Formula & Case & Method & Remark & Resonant phonon-scattering frequency [THz] \\
\hline
4H-silicon carbide & Fe_Si, 4H structure, h site of the Si sublattice, charge-neutral defect & PBEsol (partly with r2SCAN force constants) + T-matrix & not checked against measurements; from a small supercell, whose images affect the defect strongly & 6.5 \\
diamond cubic silicon & Cl_i, in the q = +1 charge state & r2SCAN + T-matrix & not checked against measurements; rough, as an atom is too loosely held to be harmonic & 1.3 \\
cubic diamond (carbon) & Mg_C, net charge: +1, number of unpaired electrons: 3 & r2SCAN + T-matrix & not checked against measurements; leaves out scattering by the defect's spin or reorientation & 6.4 \\
wurtzite aluminum nitride & H_N, in the q = +2 charge state & PBEsol (partly with r2SCAN force constants) + T-matrix & not checked against measurements; the defect's scattering is probably a little low; a weak resonance can come from the cell's size & 3.9 \\